With r2SCAN shifted to the HSE06 gap, we obtain for ErPtSb (F-43m, No. 216) (remark: 4f levels left out) a RI (long-wavelength limit) of 4.04, an electronic part of the relative permittivity (ε_el) of 16.3, a n(589 nm) of 4.72, a threshold energy for direct absorption of 1 per micrometer of 0.71 eV, a calculated excess of the optical onset over the energy gap of 0.05 eV and a threshold energy for direct absorption of 10 per micrometer of 1.50 eV. With r2SCAN+rVV10 shifted to the HSE06 gap, we obtain for La2SeS2 (Immm, No. 71) a RI (long-wavelength limit) of 2.29, an electronic part of the relative permittivity (ε_el) of 5.26, a n(589 nm) of 2.44, a Δn (long-wavelength limit) of 0.100, a birefringence (λ = 589 nm) of 0.132 and an Abbe number of 11. Calculations on Cs2BaPu3O12 (P-1, No. 2) with r2SCAN shifted to the HSE06 gap yield a RI (long-wavelength limit) of 2.09, an electronic part of the relative permittivity (ε_el) of 4.36, a n(589 nm) of 2.20, a Δn (long-wavelength limit) of 0.087, a birefringence (λ = 589 nm) of 0.179 and a threshold energy for direct absorption of 1 per micrometer of 2.74 eV. With r2SCAN+rVV10 shifted to the HSE06 gap, we obtain for Rb4MgAs2 (R-3m, No. 166) a RI (long-wavelength limit) of 2.32, an electronic part of the relative permittivity (ε_el) of 5.39, a n(589 nm) of 2.75, a Δn (long-wavelength limit) of 0.314, a birefringence (λ = 589 nm) of 0.755 and a threshold energy for direct absorption of 1 per micrometer of 1.45 eV. Calculations on BaNiPaS3 (Cmcm) with r2SCAN shifted to the HSE06 gap yield a RI (long-wavelength limit) of 3.77, an electronic part of the relative permittivity (ε_el) of 14.2, a n(589 nm) of 3.32, a Δn (long-wavelength limit) of 0.745, a birefringence (λ = 589 nm) of 1.537 and a threshold energy for direct absorption of 1 per micrometer of 0.60 eV. Calculations on potassium hypomanganate (P213, No. 198) with r2SCAN+U shifted to the HSE06 gap yield a RI (long-wavelength limit) of 1.75, an electronic part of the relative permittivity (ε_el) of 3.06, a n(589 nm) of 1.79, an Abbe number of 23, a threshold energy for direct absorption of 1 per micrometer of 3.79 eV and a calculated excess of the optical onset over the energy gap of 0.06 eV. With r2SCAN+rVV10 shifted to the HSE06 gap, we obtain for CaEuBr4 (P2/m, No. 10) a RI (long-wavelength limit) of 1.74, an electronic part of the relative permittivity (ε_el) of 3.04, a n(589 nm) of 1.78, a Δn (long-wavelength limit) of 0.054, a birefringence (λ = 589 nm) of 0.067 and an Abbe number of 26. Calculations on SrMg5Sb4 (P-3m1) with r2SCAN+rVV10 shifted to the HSE06 gap yield a RI (long-wavelength limit) of 3.16, an electronic part of the relative permittivity (ε_el) of 9.97, a n(589 nm) of 3.94, a Δn (long-wavelength limit) of 0.095, a birefringence (λ = 589 nm) of 0.378 and a threshold energy for direct absorption of 1 per micrometer of 2.00 eV. With r2SCAN shifted to the HSE06 gap, we obtain for YCoS3 (Pnma, No. 62) a RI (long-wavelength limit) of 3.67, an electronic part of the relative permittivity (ε_el) of 13.5, a n(589 nm) of 3.71, a Δn (long-wavelength limit) of 0.609, a birefringence (λ = 589 nm) of 0.189 and a threshold energy for direct absorption of 1 per micrometer of 1.15 eV. With r2SCAN+rVV10 shifted to the HSE06 gap, we obtain for Cs2NaCmCl6 (Fm-3m) a RI (long-wavelength limit) of 1.66, an electronic part of the relative permittivity (ε_el) of 2.77, a n(589 nm) of 1.68, an Abbe number of 50, a threshold energy for direct absorption of 1 per micrometer of 6.39 eV and a calculated excess of the optical onset over the energy gap of 0.16 eV. Calculations on InAlTe3 (P21/c, No. 14) with r2SCAN+rVV10 shifted to the HSE06 gap yield a RI (long-wavelength limit) of 2.92, an electronic part of the relative permittivity (ε_el) of 8.51, a n(589 nm) of 3.59, a Δn (long-wavelength limit) of 0.118, a birefringence (λ = 589 nm) of 0.529 and a threshold energy for direct absorption of 1 per micrometer of 1.80 eV. With r2SCAN shifted to the HSE06 gap + SOC, we obtain for Sr2PbSe3 (Immm, No. 71) a RI (long-wavelength limit) of 2.72, an electronic part of the relative permittivity (ε_el) of 7.38, a n(589 nm) of 3.61, a Δn (long-wavelength limit) of 0.340, a birefringence (λ = 589 nm) of 1.800 and a threshold energy for direct absorption of 1 per micrometer of 2.09 eV. With r2SCAN shifted to the HSE06 gap, we obtain for LiSrGaN2 (C2/m, No. 12) a RI (long-wavelength limit) of 2.28, an electronic part of the relative permittivity (ε_el) of 5.18, a n(589 nm) of 2.38, a Δn (long-wavelength limit) of 0.021, a birefringence (λ = 589 nm) of 0.022 and an Abbe number of 16. With r2SCAN+U shifted to the HSE06 gap, we obtain for MgCoAs2O7 (P21/c, No. 14) a RI (long-wavelength limit) of 1.77, an electronic part of the relative permittivity (ε_el) of 3.14, a n(589 nm) of 1.80, a Δn (long-wavelength limit) of 0.046, a birefringence (λ = 589 nm) of 0.048 and an Abbe number of 42. Calculations on Ga2P3O9F3 (P63/m, No. 176) with r2SCAN shifted to the HSE06 gap yield a RI (long-wavelength limit) of 1.55, an electronic part of the relative permittivity (ε_el) of 2.39, a n(589 nm) of 1.56, a Δn (long-wavelength limit) of 0.027, a birefringence (λ = 589 nm) of 0.028 and an Abbe number of 84. With r2SCAN+rVV10 shifted to the HSE06 gap, we obtain for UO2(H2PO2)2·H2O (P21/c, No. 14) a RI (long-wavelength limit) of 1.69, an electronic part of the relative permittivity (ε_el) of 2.84, a n(589 nm) of 1.71, a Δn (long-wavelength limit) of 0.098, a birefringence (λ = 589 nm) of 0.096 and an Abbe number of 39. With r2SCAN shifted to the HSE06 gap, we obtain for double perovskite Sr2NdBiO6 a RI (long-wavelength limit) of 1.99, an electronic part of the relative permittivity (ε_el) of 3.96, a n(589 nm) of 2.05, a Δn (long-wavelength limit) of 0.017, a birefringence (λ = 589 nm) of 0.018 and an Abbe number of 24. Calculations on C24H32N4O6 (P-1, No. 2) with r2SCAN+rVV10 shifted to the HSE06 gap yield a RI (long-wavelength limit) of 1.69, an electronic part of the relative permittivity (ε_el) of 2.84, a n(589 nm) of 1.71, a Δn (long-wavelength limit) of 0.248, a birefringence (λ = 589 nm) of 0.270 and an Abbe number of 36. With r2SCAN+rVV10 shifted to the HSE06 gap, we obtain for K3DyAs2S8 (C2/c) a RI (long-wavelength limit) of 2.12, an electronic part of the relative permittivity (ε_el) of 4.48, a n(589 nm) of 2.21, a Δn (long-wavelength limit) of 0.109, a birefringence (λ = 589 nm) of 0.143 and an Abbe number of 15. Calculations on Ca3In2Cl8 (C2/m, No. 12) with r2SCAN+rVV10 shifted to the HSE06 gap yield a RI (long-wavelength limit) of 1.78, an electronic part of the relative permittivity (ε_el) of 3.15, a n(589 nm) of 1.82, a Δn (long-wavelength limit) of 0.013, a birefringence (λ = 589 nm) of 0.014 and an Abbe number of 23. Calculations on Na2LiCeF8 (P2/m, No. 10) with r2SCAN shifted to the HSE06 gap yield a RI (long-wavelength limit) of 1.54, an electronic part of the relative permittivity (ε_el) of 2.38, a n(589 nm) of 1.57, a Δn (long-wavelength limit) of 0.159, a birefringence (λ = 589 nm) of 0.184 and an Abbe number of 26. Calculations on Cs2TaI4Cl2 (C2/m, No. 12) with r2SCAN+rVV10 shifted to the HSE06 gap yield a RI (long-wavelength limit) of 2.02, an electronic part of the relative permittivity (ε_el) of 4.08, a n(589 nm) of 2.10, a Δn (long-wavelength limit) of 0.075, a birefringence (λ = 589 nm) of 0.191 and a threshold energy for direct absorption of 1 per micrometer of 1.70 eV. Calculations on C32H26N2O4 (P-1, No. 2) with r2SCAN+rVV10 shifted to the HSE06 gap yield a RI (long-wavelength limit) of 2.16, an electronic part of the relative permittivity (ε_el) of 4.68, a n(589 nm) of 2.05, a Δn (long-wavelength limit) of 1.068, a birefringence (λ = 589 nm) of 0.979 and a threshold energy for direct absorption of 1 per micrometer of 1.39 eV. Calculations on RbCoC4O4 (C2/c, No. 15) with r2SCAN shifted to the HSE06 gap yield a RI (long-wavelength limit) of 1.74, an electronic part of the relative permittivity (ε_el) of 3.02, a n(589 nm) of 1.79, a Δn (long-wavelength limit) of 0.062, a birefringence (λ = 589 nm) of 0.071 and an Abbe number of 19.